DFT results

DFT-PBE run on CsPd2F5 in Imma, +2.25% (001) biaxial strain finished: longest distance from Cs to its first shell of neighbours = 3.321 Å, strain normal to the (001) plane = -2.221 %
DFT-PBEsol run on Cs2HgS2 in Pbam, +2.4% biaxial strain in the (010) plane finished: longest distance from Cs to its first shell of neighbours = 4.632 Å, strain normal to the (010) plane = -2.061 %
DFT-PBE run on CsNaCd8Bi6 in Pmmm, -0.75% biaxial strain in the (001) plane finished: longest distance from Cs to its first shell of neighbours = 4.872 Å, strain normal to the (001) plane = 1.063 %
DFT (LDA) run on Cs2Ge2Cl3Br3 in Cm, -1.2% (001) biaxial strain finished: longest distance from Cs to its first shell of neighbours = 3.830 Å, strain normal to the (001) plane = 0.303 %